Computed values

hexagonal BiLi3 (0001) in P63/mmc, no. 194 (slab thickness = 8.5 Å) was studied in SCAN, where its electron affinity (EA) equals 1.9 eV. C11b MoSi2 (001) (slab thickness = 15.7 Å) was studied in PET-OMAD-S (machine-learned potential), where its E_surf equals 2.4 J/m^2.